Computed values

r2SCAN run on NbMnSi in P-62m, (10-10) surface, ending in Nb over Si finished: surface energy per unit area = 2.8 J m⁻²
r2SCAN run on tetragonal CeCoIn5 in P4/mmm, no. 123, (100) surface plane, top layer a half-occupied layer of In, then CeCoIn2 finished: surface energy per unit area = 1.0 J m⁻²
r2SCAN+U run on monoclinic ZnMnSi2O6 in C2/c, no. 15, (110) surface plane, top layer O, then Mn finished: surface energy per unit area = 0.9 J m⁻²
r2SCAN run on ilmenite-type CuVO3 in R-3, no. 148, (20-25) surface plane, top layer 2 O, then Cu finished: surface energy per unit area = 0.6 J m⁻²
r2SCAN run on hexagonal Ti2Sn in P6_3/mmc, no. 194, (0001) surface plane, top layer a half-occupied layer of Ti, then TiSn finished: surface energy per unit area = 1.6 J m⁻²
r2SCAN run on trigonal Ba2InRuO6 in P-3m1, no. 164, (0001) surface plane, top layer a half-occupied layer of In, then 3 O finished: surface energy per unit area = 1.2 J m⁻²
r2SCAN run on monoclinic PdSeO4 (palladium(II) selenate) in C2/c, no. 15, (110) surface plane, top layer a half-occupied layer of Pd, then 2 O finished: surface energy per unit area = 0.4 J m⁻²
r2SCAN run on tetragonal La2PtO2 in I4/mmm, no. 139, (103) surface plane, top layer O, then La finished: surface energy per unit area = 0.7 J m⁻²
r2SCAN run on monoclinic CuP2 (copper diphosphide) in P2_1/c, no. 14, (001) surface plane, top layer CuP, then P finished: surface energy per unit area = 0.9 J m⁻²
r2SCAN+rVV10 run on CuHg2GaTe4 in I-42m, (110) surface, ending in half a plane of Hg2Te2 over CuGaTe2 finished: surface energy per unit area = 0.5 J m⁻²
r2SCAN+rVV10 run on rhombohedral Ba3YMnS6 in R-3c, no. 167, (11-20) surface plane, top layer 2 Ba, then 2 S finished: surface energy per unit area = 0.7 J m⁻²
r2SCAN run on tetragonal IrIn3 in P4_2/mnm, no. 136, (001) surface plane, top layer In, then IrIn finished: surface energy per unit area = 0.9 J m⁻²